Simulation summary

1. gas-phase dissociative ionization e⁻ + FeCpEt(CO)2 → FeCpEt(CO)⁺ + CO + 2 e⁻: ωB97M-V//ωB97X-D3(BJ) (remark: not checked against measurements) thermodynamic threshold energy at 0 K 7.81 eV
2. aqueous cleavage of the Sn-O bond of Sn(CH3)(OH)2-OSn(OH)2CH3 (a cluster model of a tin-oxo resist) by water (helped by NH3), hydrolysis reaction, 3 additional explicit waters, etchant concentration 1 mol/L: ωB97M-V/SMD//B3LYP-D4 (remark: this method missed its lab check; the change with temperature is unreliable; the metal has fewer neighbors than in many solids, so may react far more easily than its film; the metal may hold too few waters; ωB97M-V's barriers on metals are below measured ones; forms with a further bridge, which can be much lower, were left out) Gibbs free energy barrier at 80 °C (largest rise from the reactants or any preceding minimum) 33.7 kJ/mol, log10(k_Eyring/s⁻¹) per bond at 80 °C with 1 mol/L etchant 7.9
3. pristine (11̄02) face of the α polymorph of Al₂O₃, ordered monolayer of the sulfonic acid C10H5F17O3S (R-SO3H → RSO3* + H*, R = 1H,1H,2H,2H-perfluorodecyl, H* on a surface anion), 2.74 molecules per square nanometre, with 2 in the computational cell: rev-vdW-DF2 N_gauche in the tails 1 per cell, ⟨N_bonds⟩ (molecule–surface) 2 per molecule, average length of the bonds between the molecule's oxygen and surface aluminum 1.92 Å
4. ZnS (space group F4̄3m, no. 216), Mg substituting for Zn at an undissociated screw dislocation, Burgers vector 1/2⟨110⟩, line along ⟨110⟩, core structure: shuffle set, in the middle of a six-membered ring, one defect per 15.2 Å of line: dielectric-dependent r²SCAN hybrid on r²SCAN geometries (remark: the same calculation in r2SCAN missed its lab check in Si) defect–dislocation interaction energy at defect charge q = 0, with attraction counted as positive 0.31 eV
5. T-phase (P42/nmc) Hf₀.₅Zr₀.₅O₂ (110) film with 6 layers of metal ions and vacuum on both sides, indices defined for lattice constants 3.6, 3.6, 5.2 Å, hafnium and zirconium occupying alternate planes, double-sided adsorption with 1 NH₃ per side in a 26 Å² cell: HSE06 on r²SCAN+rVV10 geometries (remark: not checked against measurements; the bare film is only metastable; it may have no barrier to the lower form; only metastable) total-energy change on adsorption per NH₃ added to the pristine slab (negative if stabilizing) -1.040 eV
6. monoclinic ZrO₂ (space group P2₁/c, no. 14), Ga_Zr, charge 0, spin 1/2, about C1 symmetry, nucleus: O with 1 Ga at 2.16 Å and 2 Zr at 2.28 to 2.29 Å, with the most spin: DD-PBE0 on HSE06 geometries (remark: a lower, rearranged state exists) isotropic part of the ¹⁷O hyperfine tensor -44.5 MHz, A_dip(¹⁷O) (A∥ = A_iso + 2A_dip) -127 MHz, eQV_zz/h at the ¹⁷O nucleus -14.3 MHz, Voronoi spin population of the atom 0.873 electrons
7. a-InZnO (In:Zn = 1:3), O atom (bonded to 3 In and 1 Zn; 3.82 Å from the defect) at an O vacancy holding one H (charge -1; as H on metal; the missing O was bonded to 1 In and 3 Zn; nearest metals Zn at 1.9 Å, Zn at 2.0 Å, Zn at 2.1 Å, In at 2.2 Å and Zn at 3.1 Å): LAK on r²SCAN geometries (remark: such values missed their lab check; a learned potential made the glass; it may ionize in a larger cell; metals trap two of the electrons, and in HSE06 such forms are almost never as stable as charge +1) ¹⁷O C_Q 2.31 MHz
8. a-InGaZnO₄ surface at a coverage of 6.9 OH/nm², band of the O-H stretch of OH bonded to two Zn (one mode per cell) at the reacting site before the step O-H* + O-ZnEt* → (O)2Zn* + C2H6 (earlier: ZnEt2 binds at O-H and loses Et as C2H6), 1.2 nm² per periodic cell: rev-vdW-DF2 (remark: such values missed their lab check in r2SCAN+rVV10; one small patch, and a learned potential made the glass) harmonic vibrational wavenumber ν̃ 3517 1/cm
9. solid La2(OtBu)2(C5H5)4, molecular crystal, space group P21/c, 2 formula units per primitive cell, hypothetical packing copied from the Er analogue: PBE0-D4//rev-vdW-DF2 (remark: the same calculation in rev-vdW-DF2 missed its lab check on differences between like compounds; melting and decomposition are ignored; this method overstates metal-organics' vapor pressures, on average over tenfold; a very soft mode may overstate the entropy and pressure) decimal logarithm of the saturated vapour pressure in Pa at 25 °C -6.7, decimal logarithm of the saturated vapour pressure in Pa at 200 °C 2.5, decimal logarithm of the saturated vapour pressure in Pa at 250 °C 3.9, decimal logarithm of the saturated vapour pressure in Pa at 300 °C 5.2, T_subl at p_sat = 1 Torr 463 K
10. isolated Ti atom adsorbed at the B-type ledge of Ag(111) (triangular microfacet geometry): DFT-PBEsol (remark: the same calculation in r2SCAN+rVV10 missed its lab check on metal adatoms; the adatom is metastable, as it's lower once it enters or rearranges the surface) E_ads(step foot) relative to the gas-phase atom (negative = exothermic) -4.055 eV
11. second intermediate in the aqueous cleavage of the Ti-N bond of Ti(OOH)(OH)2-NHTi(OH)3 (a cluster model of titanium nitride in peroxide) by HO2⁻ (keeping its O-O bond), 3 further explicit waters, etchant at 1 mol/L, a path on which the metal first binds the new group; at this point: with the bond whole and a new group other than water on the metal: ωB97M-V/SMD//B3LYP-D4 Wiberg bond order (WBO) of the titanium–nitrogen bond to the leaving group 0.49
12. α-Ga₂O₃:Ce (R-3c) with Ce_Ga on 6.25% of Ga sites, 2.6×10²¹ cm⁻³, neutral dopants in a periodic supercell, undoped r2SCAN lattice parameters, without SOC: TASK on r²SCAN geometries (remark: the same calculation in HSE06 missed its lab check; dopant states pin the Fermi level, so the carrier count is an estimate) c-axis electron conductivity mass of the pristine host under equivalent rigid-band n-type doping 0.320 m₀, optical effective mass perpendicular to the c axis (undoped host, rigid bands, same electron concentration) 0.309 m₀
13. HfO₂/SiO₂ dielectric stack on the (001) surface of Si₀.₇₅Ge₀.₂₅ constrained in plane to the Si lattice constant, Si atom (bonded to 2 H at 1.48 to 1.49 Å, 1 O at 1.64 Å and 1 Ge at 2.39 Å; bonded to the added H; 0.1 Å into the amorphous SiO2 from the Si0.75Ge0.25/SiO2 interface at the channel's lower face) at interstitial H (charge +1; 1.4 Å into the amorphous SiO2 from the Si0.75Ge0.25/SiO2 interface at the channel's lower face) in a stack: PBEsol ΔSCF on HSE06 geometries (remark: atoms' shifts narrowly missed their lab check; one small model of the interface; the alloy is an ordered stand-in; not converged with the cell's size; the frozen core made Si's shifts 12% too large in test molecules; includes this model's interface dipole) Si 2p core-level shift relative to the mean binding energy inside defect-free Si₀.₇₅Ge₀.₂₅ 1.09 eV, initial-state (IS) core-level shift ΔE_IS of Si 2p, with the mean binding energy inside the defect-free Si₀.₇₅Ge₀.₂₅ taken as zero 0.54 eV, final-state contribution to the Si 2p binding-energy shift relative to the mean line inside defect-free Si₀.₇₅Ge₀.₂₅ 0.55 eV
14. Ruddlesden-Popper-type Sr₅Ti₄O₁₃ with lead substituting for 4 of the strontium atoms in 2 formula units, minimum-energy configuration among those examined, no residual stress, sp. gr. P1̄: r²SCAN+rVV10 (remark: not checked against measurements) mean distance between lead and its coordinating neighbours 2.485 Å, smallest nearest-neighbor distance around Pb 2.373 Å, ECN of Pb 5.1, largest deviation of Pb from its ideal lattice site 0.17 Å, mean distance between strontium and its coordinating neighbours 2.750 Å, smallest nearest-neighbor distance around Sr 2.627 Å
15. an O vacancy near the interface of amorphous La2O3 on amorphous HfO2, 1.5 Å into the amorphous La2O3 from interface 2, at a site bonded to 1 Hf + 2 La: hybrid DFT (HSE06) (remark: one site in one model; this method missed its lab check) isotropic Hf-177 hyperfine coupling constant of the atom with the largest spin density, charge state +1 254.2 MHz
16. clean InN(10-10), reaction GeH4(g) → GeH3* + H* (dissociative adsorption; GeH3 goes to the In atom and H to the N atom) at two bonded surface atoms (bare In and bare N), 1.61 nm² cell: r²SCAN+rVV10 ΔE_ZPE of adsorption, prior to reaction 0.02 eV, zero-point vibrational contribution to the energy of reaction, with the separated reactants as the zero of energy and the product as the final state 0.13 eV
17. RuTi (space group Pm3̄m, no. 221), vacancy-mediated migration of Zr, from substitutional Zr on the Ru sublattice plus an Ru vacancy, the most stable pair having Zr on an Ti site: PBEsol on r²SCAN geometries (remark: the same calculation in r2SCAN missed its lab check; a structure wasn't relaxed in its final electronic state; may not be converged with the cell's size; an upper bound) activation energy of diffusion at a fixed vacancy concentration 3.96 eV
18. (101)-oriented alpha-cristobalite SiO₂ with a silanol number of 4.9 OH/nm2 (all single silanols), reaction Ga-O-H* + Sn(NMe2)4 → Ga-O-Sn(NMe2)3* + HNMe2 (next cycle's ligand exchange; following O-H* + GaMe3 → O-GaMe2* + CH4 and then O-GaMe2* + H2O → O-GaMe(OH)* + CH4 and then O-GaMe(OH)* + H2O → O-Ga(OH)2* + CH4; the grafted Ga is bonded to one O and one OH of the surface), A_cell = 1.63 nm²: r²SCAN+rVV10 (remark: the starting surface has a lower form; charges from the smooth valence density) Bader charge on the reacting O atom in the transition state -1.28 e, Bader charge on the reacting H atom in the transition state 0.56 e, Bader charge on the reacting Sn atom in the transition state 2.12 e, Bader charge on the reacting N atom in the transition state -1.26 e
19. clean ZrN(100) surface after uptake of 4.8 H atoms/nm², reaction H(g) → H(surface), 0.84 nm² slab cell: rev-vdW-DF2//r²SCAN+rVV10 (remark: not checked against measurements; a rebuilt layer, which a real surface needn't reach) mean differential reaction energy over the range from zero to this coverage -2.42 eV
20. fluorine incorporated in place of oxygen in an amorphous oxide of In, Ga and Zn in the atomic ratio 2:1:1: DFT (r2SCAN) (remark: a learned potential made the glass; not checked against measurements) standard deviation over sites of the Fermi level, counted upwards from the conduction band minimum, at which the ion takes two electrons and parts into a neutral O vacancy and a distant ion (charge +1) 0.10 eV
21. Mo₂C (space group Pbcn, no. 60), Sn solute, chemical-potential range limited by precipitation of the pure elements or by vacancies forming spontaneously, without other compounds as competing phases: DFT (r2SCAN) (remark: not checked against measurements) equilibrium E_a for interstitial diffusion from the ground-state site, Mo-rich 5.31 eV, equilibrium E_a for interstitial diffusion from the ground-state site, C-rich 5.56 eV
22. bare Ir(111) surface, ordered monolayer of the thiol C10H5F17S (R-SH → RS* + ½ H2, R = 1H,1H,2H,2H-perfluorodecyl), 2.62 molecules per square nanometre, with 1 in the computational cell: optB88-vdW on rev-vdW-DF2 geometries (remark: not checked against measurements; a thicker slab probably binds a little more strongly) reaction energy per molecule relative to the uncoated surface and gas-phase molecules (negative = favorable) -2.83 eV
23. aqueous [TeO(C2H5NO2)(OH)2(H2O)], square pyramidal, singlet, ligand bound by 1 carboxyl O, protonated at amine N; ligand, in any protonation state: glycinate: ωB97M-V/SMD//B3LYP-D4 with 12 explicit outer waters Σq_IAO(outer H2O) -0.14 e
24. structurally distorted (100)-oriented cubic TaN with a bare surface, surface N atom (bonded to 5 Ta, and to Ti of the adsorbate; 0.6 Å below the adsorbate-free surface's top heavy atom) beside intact adsorbed Ti(OiPr)4, 0.65 nm⁻² coverage: r²SCAN ΔSCF on r²SCAN+rVV10 geometries (remark: its lab check passed, but had no case like this; the thin slab distorts; the surface is metastable, as it has a lower form; the slab is probably too thin, so it may be 0.4 eV off) N 1s BE (vs. E_F, one-point calibration to experiment) 398.26 eV, N 1s binding energy shift relative to the substrate peak -0.16 eV, N 1s XPS shift due to initial-state effects, measured from the substrate's own peak -0.27 eV, core-hole screening contribution to the N 1s BE shift relative to the substrate signal 0.11 eV
25. TiN(111) capped by a complete NH layer occupying the next N layer's sites, reaction N-H* + ZnEt2 → N-ZnEt* + C2H6 (first ligand exchange), in-plane supercell area 0.93 nm²: r²SCAN+rVV10 Bader charge of the reacting H atom at the transition state 0.38 e, Bader charge of the reacting Zn atom at the transition state 0.99 e, Bader charge of the reacting C atom at the transition state -0.32 e
26. reaction AlHBr₂* → AlHBr* + Br* on Al-terminated D023-ZrAl₃(110): rev-vdW-DF2 (remark: this method missed its lab check) E_TS − E_IS, with the adsorbed reactant as initial state 0.24 eV, apparent activation energy relative to the gas-phase reactant -2.10 eV
27. clean Si(100)-p(2×2) with buckled dimers, one impact of a neutral 50 eV Ar atom, incident at 30° from the normal, on a line that passes 0.69 Å from Si at the top and 1.27 Å from Si 1.4 Å below the top, slab at 0 K, at the moment of the greatest force on the projectile: RPBE on r²SCAN geometries (remark: not checked against measurements; one trajectory, not a mean) system potential energy measured from that of the unperturbed target and the free projectile 17.58 eV
28. a-InZnO (In:Zn = 1:2), O atom (bonded to 1 In and 2 Zn; 3.54 Å from the defect) at an O vacancy (charge 0; the missing O was bonded to 1 In and 3 Zn; nearest metals Zn at 1.5 Å, Zn at 1.7 Å, Zn at 1.8 Å, In at 2.8 Å and In at 2.9 Å): DFT (r2SCAN) (remark: not checked against measurements; a learned potential made the glass; with the core hole its sign may differ) ΔE_B(O 1s, initial state) with respect to the pristine-film O average -0.44 eV, initial-state chemical shift of the O 1s XPS binding energy from the same atom's defect-free value -0.08 eV
29. HF-modified H:Si₀.₅Ge₀.₅(100)-(2×1) (4.9 added HF/nm², originally one H per dimer atom), recoil ejection of SiF3 from the surface, kick along the outward normal to the group SiF3 as a whole, which has 1 Si-Ge bond to the surface and whose Si lies 1.44 Å below the highest atom, 1.22 nm² cell at 0 K, one trajectory after a recoil of 4.797 eV, the departing fragment being the kicked atoms with any ligands that hung on them, less any that have broken away: r²SCAN molecular dynamics (remark: may be off, as the trajectory didn't conserve energy well) E_⊥ of the departing fragment at 16.3 fs 4.58 eV, E_⊥ of the departing fragment at 31.3 fs 4.06 eV, E_⊥ of the departing fragment at 49.3 fs 3.29 eV, E_⊥ of the departing fragment at 68.8 fs 2.44 eV, E_⊥ of the departing fragment at 92.8 fs 1.55 eV, E_⊥ of the departing fragment at 124.3 fs 0.69 eV
30. Al₃Sc (space group Pm3̄m, no. 221), L12 structure, shear along [112̄] on (111) at a constant pressure of 8 GPa, other stresses relaxed, stress and strain taken relative to the hydrostatic state: DFT (r2SCAN) min. phonon freq. (17.5% shear strain, small-supercell q-points, excl. Γ acoustic modes, imaginary if < 0) 1.63 THz
31. third transition state in the aqueous cleavage of the Ge-O bond of Ge(OH)3-OSiH3 (a cluster model of SiGe's oxide) by HF, 1 further explicit water, etchant at 1 mol/L, associative path; at this point: Ge-O breaks: B3LYP-D4/C-PCM internuclear distance of the scissile Ge–O bond to the leaving group 2.627 Å, imag. freq. (abs. value) 90 1/cm
32. formation of Si(OH)₃(CH₃) and SiF(OH)₃ from HF and Si(OH)₃(CH₂Si(OH)₃) in an aqueous medium, in pure water, 1 M undissociated molecules, continuum solvation only: PBE0-D3(BJ)/SMD//B3LYP-D4 (remark: checked against only a few measurements; the continuum hydrates HF too weakly) Gibbs free energy of reaction at 25 °C -119.6 kJ/mol